Calculated properties

TiWS2Te2 (space group P-6m2, No. 187), uniaxial strain ∥ [11-20]: +2%, transverse dimensions constant by r2SCAN+rVV10 => highest spin magnetic moment among all atomic sites 0.098 μB, E(ε) − E(0) 4.019 meV per atom, σ_uniaxial (tensile > 0) 2.838 GPa
CrCdInF6 (space group P312), on the lattice of MoCdInF6 by r²SCAN (remark: doubtful: two programs disagree under PBEsol) => highest spin magnetic moment among all atomic sites 2.577 μB
GaPV2O8 (space group C2/m, No. 12), at the lattice parameters of AlGaV2O8 by HSE => highest spin magnetic moment among all atomic sites 0.754 μB
V3O4 (space group I4/mmm, No. 139), at the lattice parameters of Ti3O4 by HSE (remark: doubtful) => highest spin magnetic moment among all atomic sites 2.087 μB
EuAgSeF (space group P4/nmm, No. 129), uniaxial strain ε = +2% along [110] by PBEsol+U => highest spin magnetic moment among all atomic sites 6.738 μB
manganese selenide (space group I-4m2, No. 119) by LAK => highest spin magnetic moment among all atomic sites 4.387 μB
nickel metasilicate (space group R-3, No. 148), uniaxial strain ε = -2.25% along [0001] by HSE => highest spin magnetic moment among all atomic sites 1.735 μB, E(ε) − E(0) 4.924 meV per atom, σ_uniaxial (tensile > 0) -8.041 GPa
Sr2CrNbO6 (space group C2/m, No. 12), external pressure of 4 GPa by HSE (remark: not the ground state) => highest spin magnetic moment among all atomic sites 2.535 μB